{"compound": "Bi3SbS6", "space_group": "P21/m", "system": "electrons", "method": "HSE06 + spin-orbit coupling", "S (600 K, doping 1e+18 cm⁻³) [uV/K]": -536, "S (600 K, doping 1e+19 cm⁻³) [uV/K]": -339, "S (600 K, doping 1e+20 cm⁻³) [uV/K]": -152, "S (600 K, doping 1e+21 cm⁻³) [uV/K]": -47}
{"compound": "KSeO2F", "space_group": "P21/m, monoclinic", "system": "conduction-band electrons", "method": "HSE06 + spin-orbit coupling", "S (600 K, doping 1e+18 cm⁻³) [uV/K]": -732, "S (600 K, doping 1e+19 cm⁻³) [uV/K]": -533, "S (600 K, doping 1e+20 cm⁻³) [uV/K]": -336, "S (600 K, doping 1e+21 cm⁻³) [uV/K]": -152}
{"compound": "DyTlSe2", "space_group": "R-3m, rhombohedral", "system": "hole carriers", "method": "r²SCAN + spin-orbit coupling", "S (600 K, doping 1e+18 cm⁻³) [uV/K]": 429, "S (600 K, doping 1e+19 cm⁻³) [uV/K]": 238, "S (600 K, doping 1e+20 cm⁻³) [uV/K]": 89}
{"compound": "Sr6Mg7H26", "space_group": "C2/m", "system": "holes", "method": "HSE06 + spin-orbit coupling", "S (600 K, doping 1e+18 cm⁻³) [uV/K]": 681, "S (600 K, doping 1e+19 cm⁻³) [uV/K]": 483, "S (600 K, doping 1e+20 cm⁻³) [uV/K]": 284, "S (600 K, doping 1e+21 cm⁻³) [uV/K]": 79}
{"compound": "CaSiF6", "space_group": "Fm-3m, cubic", "system": "hole carriers", "method": "r²SCAN + spin-orbit coupling", "remark": "The holes are so heavy that they may hop rather than move in bands, which the calculation assumes", "S (600 K, doping 1e+18 cm⁻³) [uV/K]": 893, "S (600 K, doping 1e+19 cm⁻³) [uV/K]": 694, "S (600 K, doping 1e+20 cm⁻³) [uV/K]": 496, "S (600 K, doping 1e+21 cm⁻³) [uV/K]": 297}
{"compound": "Ag2SrGeS4", "space_group": "I222, orthorhombic", "system": "conduction-band electrons", "method": "HSE06 + spin-orbit coupling", "S (600 K, doping 1e+18 cm⁻³) [uV/K]": -424, "S (600 K, doping 1e+19 cm⁻³) [uV/K]": -234, "S (600 K, doping 1e+20 cm⁻³) [uV/K]": -102}
{"compound": "SrZrO3", "space_group": "Imma", "system": "electrons", "method": "r²SCAN + spin-orbit coupling", "S (600 K, doping 1e+18 cm⁻³) [uV/K]": -578, "S (600 K, doping 1e+19 cm⁻³) [uV/K]": -381, "S (600 K, doping 1e+20 cm⁻³) [uV/K]": -199, "S (600 K, doping 1e+21 cm⁻³) [uV/K]": -99}
{"compound": "WCu2O4", "space_group": "P-1, triclinic", "system": "conduction-band electrons", "method": "r²SCAN + spin-orbit coupling", "remark": "The undoped crystal's own electrons and holes change the coefficient by 10 μV/K or more up to 10¹⁸ per cm³ at 900 K, and the second set's often at heavier doping and lower temperature too. Those values hang on the gap, and on giving electrons and holes the same relaxation time. r2SCAN usually makes a gap too narrow. HSE06 gives these bands a gap of 2.29 eV", "S (600 K, doping 1e+18 cm⁻³) [uV/K]": -770, "S (600 K, doping 1e+19 cm⁻³) [uV/K]": -572, "S (600 K, doping 1e+20 cm⁻³) [uV/K]": -374, "S (600 K, doping 1e+21 cm⁻³) [uV/K]": -178}
{"compound": "CuBiO2", "space_group": "P21/m, monoclinic", "system": "conduction-band electrons", "method": "HSE06 + spin-orbit coupling", "S (600 K, doping 1e+18 cm⁻³) [uV/K]": -496, "S (600 K, doping 1e+19 cm⁻³) [uV/K]": -300, "S (600 K, doping 1e+20 cm⁻³) [uV/K]": -127}
{"compound": "CH4CsN3", "space_group": "Pnma", "system": "holes", "method": "HSE06 + spin-orbit coupling", "S (600 K, doping 1e+18 cm⁻³) [uV/K]": 730, "S (600 K, doping 1e+19 cm⁻³) [uV/K]": 532, "S (600 K, doping 1e+20 cm⁻³) [uV/K]": 334, "S (600 K, doping 1e+21 cm⁻³) [uV/K]": 146}
{"compound": "Sr(PF6)F", "space_group": "P-1", "system": "electrons", "method": "HSE06 + spin-orbit coupling", "S (600 K, doping 1e+18 cm⁻³) [uV/K]": -517, "S (600 K, doping 1e+19 cm⁻³) [uV/K]": -320, "S (600 K, doping 1e+20 cm⁻³) [uV/K]": -141}
{"compound": "CaHBr", "space_group": "P4/nmm, tetragonal", "system": "hole carriers", "method": "r²SCAN + spin-orbit coupling", "S (600 K, doping 1e+18 cm⁻³) [uV/K]": 671, "S (600 K, doping 1e+19 cm⁻³) [uV/K]": 474, "S (600 K, doping 1e+20 cm⁻³) [uV/K]": 286, "S (600 K, doping 1e+21 cm⁻³) [uV/K]": 156}
{"compound": "PdMgF6", "space_group": "P-31c, trigonal", "system": "conduction-band electrons", "method": "r²SCAN + spin-orbit coupling", "S (600 K, doping 1e+18 cm⁻³) [uV/K]": -840, "S (600 K, doping 1e+19 cm⁻³) [uV/K]": -642, "S (600 K, doping 1e+20 cm⁻³) [uV/K]": -444, "S (600 K, doping 1e+21 cm⁻³) [uV/K]": -247}
{"compound": "Zn2SrBaO2Te2", "space_group": "P3m1, trigonal", "system": "conduction-band electrons", "method": "r²SCAN + spin-orbit coupling", "S (600 K, doping 1e+18 cm⁻³) [uV/K]": -413, "S (600 K, doping 1e+19 cm⁻³) [uV/K]": -229, "S (600 K, doping 1e+20 cm⁻³) [uV/K]": -144, "S (600 K, doping 1e+21 cm⁻³) [uV/K]": -83}
{"compound": "TiZr2O6", "space_group": "P42/mnm, tetragonal", "system": "hole carriers", "method": "HSE06 + spin-orbit coupling", "S (600 K, doping 1e+18 cm⁻³) [uV/K]": 664, "S (600 K, doping 1e+19 cm⁻³) [uV/K]": 466, "S (600 K, doping 1e+20 cm⁻³) [uV/K]": 271, "S (600 K, doping 1e+21 cm⁻³) [uV/K]": 103}
{"compound": "Ti2Zn3O7", "space_group": "Cmc21, orthorhombic", "system": "conduction-band electrons", "method": "HSE06 + spin-orbit coupling", "S (600 K, doping 1e+18 cm⁻³) [uV/K]": -798, "S (600 K, doping 1e+19 cm⁻³) [uV/K]": -600, "S (600 K, doping 1e+20 cm⁻³) [uV/K]": -403, "S (600 K, doping 1e+21 cm⁻³) [uV/K]": -217}
{"compound": "Sn3SrTe4", "space_group": "P4/mmm, tetragonal", "system": "hole carriers", "method": "HSE06 + spin-orbit coupling", "S (600 K, doping 1e+18 cm⁻³) [uV/K]": 383, "S (600 K, doping 1e+19 cm⁻³) [uV/K]": 279, "S (600 K, doping 1e+20 cm⁻³) [uV/K]": 130, "S (600 K, doping 1e+21 cm⁻³) [uV/K]": 55}
{"compound": "YBS3", "space_group": "P21/c, monoclinic", "system": "hole carriers", "method": "HSE06 + spin-orbit coupling", "S (600 K, doping 1e+18 cm⁻³) [uV/K]": 697, "S (600 K, doping 1e+19 cm⁻³) [uV/K]": 498, "S (600 K, doping 1e+20 cm⁻³) [uV/K]": 303, "S (600 K, doping 1e+21 cm⁻³) [uV/K]": 130}
{"compound": "RbF·H2O", "space_group": "Pnma, orthorhombic", "system": "hole carriers", "method": "r²SCAN + spin-orbit coupling", "remark": "The holes are so heavy that they may hop rather than move in bands, which the calculation assumes", "S (600 K, doping 1e+18 cm⁻³) [uV/K]": 863, "S (600 K, doping 1e+19 cm⁻³) [uV/K]": 665, "S (600 K, doping 1e+20 cm⁻³) [uV/K]": 466, "S (600 K, doping 1e+21 cm⁻³) [uV/K]": 267}
{"compound": "BaScSe2F", "space_group": "P4/mmm", "system": "holes", "method": "r²SCAN + spin-orbit coupling", "S (600 K, doping 1e+18 cm⁻³) [uV/K]": 527, "S (600 K, doping 1e+19 cm⁻³) [uV/K]": 332, "S (600 K, doping 1e+20 cm⁻³) [uV/K]": 164, "S (600 K, doping 1e+21 cm⁻³) [uV/K]": 90}
{"compound": "BaSi4O9", "space_group": "P-6c2", "system": "electrons", "method": "r²SCAN + spin-orbit coupling", "S (600 K, doping 1e+18 cm⁻³) [uV/K]": -528, "S (600 K, doping 1e+19 cm⁻³) [uV/K]": -332, "S (600 K, doping 1e+20 cm⁻³) [uV/K]": -152, "S (600 K, doping 1e+21 cm⁻³) [uV/K]": -61}
{"compound": "Be4TeO7", "space_group": "F-43m, cubic", "system": "hole carriers", "method": "r²SCAN + spin-orbit coupling", "S (600 K, doping 1e+18 cm⁻³) [uV/K]": 816, "S (600 K, doping 1e+19 cm⁻³) [uV/K]": 618, "S (600 K, doping 1e+20 cm⁻³) [uV/K]": 420, "S (600 K, doping 1e+21 cm⁻³) [uV/K]": 225}
{"compound": "LuCsS2", "space_group": "R-3m, rhombohedral", "system": "hole carriers", "method": "r²SCAN + spin-orbit coupling", "S (600 K, doping 1e+18 cm⁻³) [uV/K]": 652, "S (600 K, doping 1e+19 cm⁻³) [uV/K]": 454, "S (600 K, doping 1e+20 cm⁻³) [uV/K]": 266, "S (600 K, doping 1e+21 cm⁻³) [uV/K]": 120}
{"compound": "BaAlBO3F2", "space_group": "P63/m, hexagonal", "system": "hole carriers", "method": "r²SCAN + spin-orbit coupling", "remark": "The holes are so heavy that they may hop rather than move in bands, which the calculation assumes", "S (600 K, doping 1e+18 cm⁻³) [uV/K]": 850, "S (600 K, doping 1e+19 cm⁻³) [uV/K]": 651, "S (600 K, doping 1e+20 cm⁻³) [uV/K]": 453, "S (600 K, doping 1e+21 cm⁻³) [uV/K]": 253}